Compound  Space group  Functional  Remark  ΔHf [eV/atom]  expt.
Al2ClBr5  #6  rev-vdW-DF2  -  -1.3  -
WCo3  Pm-3n  LDA  doubtful: it includes the strain energy of another functional's geometry  0.1  -
LiCuBi2O2S2  #115  r2SCAN+D3(BJ)  -  -1.1  -
Sc4TiMnPt6  #164  r2SCAN  -  -1.1  -
Sc2MnAlO6  #146  mBEEF  doubtful: it includes the strain energy of another functional's geometry  -3.2  -
ZrRhAl5  #123  HSE06  -  -0.8  -
LaIrSbO6  #162  optB88-vdW  doubtful: it includes the strain energy of another functional's geometry  -2.0  -
FeCoSi  P63/mmc  PET-OMat-S (machine-learned potential)  -  -0.4  -
Pd2PtAl2  #5  mBEEF  doubtful: it includes the strain energy of another functional's geometry  -0.8  -
Ni2RuAl4  R3m  r2SCAN+rVV10  doubtful: it includes the strain energy of another functional's geometry  -0.2  -
Cs4SnO4  #12  N12  doubtful: it includes the strain energy of another functional's geometry  -1.2  -
CuGa2AsS2  I-4m2  SCAN  doubtful: it includes the strain energy of another functional's geometry  -0.6  -
PdNi7Si8  #8  rSCAN  doubtful: it includes the strain energy of another functional's geometry  -0.5  -
Ca2Al2O5 (C2A)  #71  HSE06  -  -2.8  Ca2Al2O5 (phase not stated): formation enthalpy -707 kcal/mol (298 K)
TiInBr6  R-3  LDA  doubtful: it includes the strain energy of another functional's geometry  -1.3  -
Ba2NiAs2  I4/mmm  PBEsol  -  -0.6  -